First-principles data

We ran r²SCAN+SOC on Ga substituting for Cd in chalcopyrite CdSnAs2 [I-42d] (1 in 8) (remark: doubtful) and found that its substitution energy is 0.17 eV.
When the point defect Pd_Ir in cubic VIr3 [Pm-3m, No. 221] (site fraction 1/24) is calculated with r2SCAN, the substitution energy is 0.71 eV.